Calculated properties

| formula | space group | case | method | theoretical smallest direct gap [eV] |
|---|---|---|---|---|
| tetragonal ordered InP0.875Sb0.125 | P-4m2 | on the lattice of In8As7Sb | HISS+SOC | 0.872 |
| Ba2GeF8 | C2/m | - | GW (G0W0 from PBEsol) | 9.121 |